Computed values

| Formula | Space group | Case | Method | Shortest O-Ti distance [Å] | Distance of O from the nearest ideal N site (a vacated one) [Å] |
|---|---|---|---|---|---|
| dititanium nitride | P4₂/mnm | O bound to the N vacancy, O coordinated by 6 Ti | DFT (r2SCAN) | 2.08 | 0.00 |